formula	space group	case	functional	result
tetragonal ScZr2MgN	P4/mmm, tetragonal	at the lattice parameters of ScZr2ZnN	PBEsol	DOS within ~0.2 eV of E_F 0.456 states/eV per atom
monoclinic Ba2ZnO2I2	C2/m, monoclinic	-	PBEsol	m_e* 0.34 m0